{"compound": "VCo2Ga3", "space_group": "P4/mmm, tetragonal", "method": "DFT (r2SCAN)", "resistivity times mean free path along worst axis [×10⁻¹⁶ Ω m²]": 33.5}
{"compound": "Y6VBi2", "space_group": "P-62m, hexagonal", "method": "r2SCAN+rVV10", "resistivity times mean free path along worst axis [×10⁻¹⁶ Ω m²]": 81.5, "spin polarisation of current [%]": -37}
{"compound": "Y3RhPt2Zn3", "space_group": "P-62m, hexagonal", "method": "DFT (r2SCAN)", "resistivity times mean free path along worst axis [×10⁻¹⁶ Ω m²]": 22.7}
{"compound": "Y4GaSi3", "space_group": "Pmm2, orthorhombic", "method": "DFT (r2SCAN)", "resistivity times mean free path along worst axis [×10⁻¹⁶ Ω m²]": 78.1, "spin polarisation of current [%]": 3}
{"compound": "BaIrGa3", "space_group": "P-1", "method": "DFT (r2SCAN)", "resistivity times mean free path along worst axis [×10⁻¹⁶ Ω m²]": 111}
{"compound": "Zr2RhPt", "space_group": "Amm2, orthorhombic", "method": "DFT (r2SCAN)", "resistivity times mean free path along worst axis [×10⁻¹⁶ Ω m²]": 14.8}
{"compound": "Zr2Pd9Sn", "space_group": "P4/mmm, tetragonal", "method": "DFT (r2SCAN)", "resistivity times mean free path along worst axis [×10⁻¹⁶ Ω m²]": 112}
{"compound": "yttrium monoselenide (YSe)", "space_group": "P63/mmc, hexagonal", "method": "DFT (r2SCAN)", "resistivity times mean free path along worst axis [×10⁻¹⁶ Ω m²]": 48.1}
{"compound": "CuMnO3F", "space_group": "C2/m, monoclinic", "method": "r2SCAN+U", "resistivity times mean free path along worst axis [×10⁻¹⁶ Ω m²]": 218, "spin polarisation of current [%]": 100}
{"compound": "GaSnSe", "space_group": "R-3m", "method": "r2SCAN+rVV10", "resistivity times mean free path along worst axis [×10⁻¹⁶ Ω m²]": 118}
{"compound": "In4Sn4Bi", "space_group": "I4/mmm, tetragonal", "method": "DFT (r2SCAN)", "resistivity times mean free path along worst axis [×10⁻¹⁶ Ω m²]": 10.7}
{"compound": "YCu2Ge2", "space_group": "I4/mmm, tetragonal", "method": "DFT (r2SCAN)", "resistivity times mean free path along worst axis [×10⁻¹⁶ Ω m²]": 18.7}
{"compound": "BaCuGe", "space_group": "P-6m2, hexagonal", "method": "DFT (r2SCAN)", "resistivity times mean free path along worst axis [×10⁻¹⁶ Ω m²]": 91.2}
{"compound": "CaPd3Zn2", "space_group": "P6/mmm, hexagonal", "method": "DFT (r2SCAN)", "resistivity times mean free path along worst axis [×10⁻¹⁶ Ω m²]": 25.5}
{"compound": "Ni5Ga3", "space_group": "Pbam, orthorhombic", "method": "DFT (r2SCAN)", "resistivity times mean free path along worst axis [×10⁻¹⁶ Ω m²]": 16.1}
{"compound": "Sc2Mg2Ag2AuZn", "space_group": "P-4m2, tetragonal", "method": "DFT (r2SCAN)", "resistivity times mean free path along worst axis [×10⁻¹⁶ Ω m²]": 12.6}